First-principles data

crystal; symmetry; method; remark; result; experiment
gold(I,III) chloride; P-1; DFT-HSE06; -; calculated direct band gap 1.83 eV; -
LiCaAgC4; P1; DFT-HSE06; -; calculated direct band gap 4.16 eV; -
Li2UO4; C2/m; DFT-HSE06; -; calculated direct band gap 3.87 eV; -
LiMnPd2O4; Cccm; DFT-HSE06; -; "calculated direct band gap 2.94 eV; density ρ 6.16 g/cm³"; -
TlOBr; R-3m; vdW-DF3-opt2; -; calculated direct band gap 0.21 eV; -
LaAgO2; Pnma; r²SCANh; -; "calculated direct band gap 3.21 eV; density ρ 6.72 g/cm³; energy above the lowest-energy combination of other phases 15 meV per atom"; -
calcium metaborate; C2/c; DFT-HSE06; -; calculated direct band gap 7.32 eV; -
AgMnF3; Pm-3m; DFT-HSE06; -; "calculated direct band gap 1.62 eV; density ρ 5.08 g/cm³"; -
LuAgOSe; Ibca; DFT-HSE06; -; calculated direct band gap 2.49 eV; -
CaMnF6; R-3; r²SCAN+U; -; calculated direct band gap 3.89 eV; -
Rb2CeI6; P-3m1; DFT-HSE06; -; calculated direct band gap 1.76 eV; -
K3NaS2; Ibam; DFT-r2SCAN; -; calculated direct band gap 2.78 eV; -
Cs2Pd3S4; Fmmm; DFT-HSE06; -; calculated direct band gap 2.49 eV; -
Ba3CeTe7; Imm2; DFT-HSE06; -; calculated direct band gap 0.85 eV; -
La4Co2O9; P2; r²SCAN+U; -; calculated direct band gap 1.55 eV; -
CrVO3; R-3; r²SCAN+U; -; calculated direct band gap 1.25 eV; -
CsCr5Te2Se6; C2/m; DFT-r2SCAN; -; calculated direct band gap 0.65 eV; -
Hg3Rh2S6; C2/m; DFT-HSE06; -; calculated direct band gap 1.54 eV; -
LiMg2AlSe4; I-4; HSEsol; -; "calculated direct band gap 3.62 eV; density ρ 3.42 g/cm³; energy above the lowest-energy combination of other phases 23 meV per atom"; -
Th3Sn2Se8; R-3m; DFT-HSE06; -; calculated direct band gap 2.65 eV; -
VO; Pmmn; HSE06+D3; -; "calculated direct band gap 3.46 eV; density ρ 5.88 g/cm³"; VO (rock-salt, Fm-3m): density = 5.758 g/cm³ (287 K)
potassium hexafluororhenate(IV); P-3m1; DFT-HSE06; -; calculated direct band gap 4.13 eV; -
Os3Ga2Ge3; P-4n2; DFT-HSE06; -; calculated direct band gap 1.54 eV; -
Na3Tm5Ag2Te10; P-3m1; HSEsol; 4f levels left out; calculated direct band gap 1.68 eV; -
Cs2CaI2Cl2; I4/mmm; DFT-HSE06; -; calculated direct band gap 5.41 eV; -
K2FeF4; I4/mmm; DFT-HSE06; -; calculated direct band gap 3.62 eV; -
Ca2IrH5; I4mm; DFT-HSE06; -; calculated direct band gap 1.59 eV; -
BPH3F5; P-1; r²SCAN+D4; -; calculated direct band gap 7.45 eV; -
actinium oxyfluoride; R-3m; DFT-HSE06; -; calculated direct band gap 5.87 eV; -
K4FeTe3O12; R3m; DFT-r2SCAN; -; calculated direct band gap 1.24 eV; -
AgAuP3; C2/m; DFT-HSE06; -; calculated direct band gap 1.09 eV; -
PaCl4F; Cc; DFT-HSE06; -; calculated direct band gap 3.90 eV; -